| Crystal | System | Functional | Remark | Total electron ionization cross section at 10 eV [Å²] | Total electron ionization cross section at 12 eV [Å²] | Total electron ionization cross section at 15 eV [Å²] | Total electron ionization cross section at 20 eV [Å²] | Total electron ionization cross section at 30 eV [Å²] | Total electron ionization cross section at 50 eV [Å²] |
|---|---|---|---|---|---|---|---|---|---|
| gaseous GeEt4 | name: tetraethylgermane | binary-encounter-Bethe (BEB) theory on G0W0 levels//ωB97X-D3(BJ) | not checked against measurements | 0.124 | 1.03 | 4.01 | 10.7 | 20.3 | 27.5 |
| gaseous TeOBr | name: bromooxotellurium | binary-encounter-Bethe (BEB) theory on G0W0 levels//ωB97X-D3(BJ) | not checked against measurements | 0.0908 | 0.582 | 2.20 | 4.70 | 7.87 | 10.2 |